First-principles data

- B19 MoIr [Pmma, no. 51]: PBEsol+DMFT (remark: doubtful: differences from other cells or methods may come from unequal k-meshes, smearings or other settings) quasiparticle mass enhancement 1.071
- V<sub>4</sub>Te<sub>7</sub>Se [P3m1, no. 156]: PBEsol+DMFT (remark: doubtful: the cells may differ in a second way, such as a distortion that only some of them made, so their differences needn't come from the stated change) quasiparticle mass enhancement 2.439
- Ta<sub>3</sub>MoCo<sub>2</sub> [Fmm2, no. 42]: PBEsol+DMFT (remark: doubtful: differences from other cells or methods may come from unequal k-meshes, smearings or other settings) quasiparticle mass enhancement 1.112
- HfTaNb<sub>2</sub>N<sub>4</sub> [P4mm, no. 99]: PBEsol+DMFT (remark: doubtful: differences from other cells or methods may come from unequal k-meshes, smearings or other settings) quasiparticle mass enhancement 1.071
- TiHfCN [Pmm2]: PBEsol+DMFT (remark: doubtful: differences from other cells or methods may come from unequal k-meshes, smearings or other settings) quasiparticle mass enhancement 1.118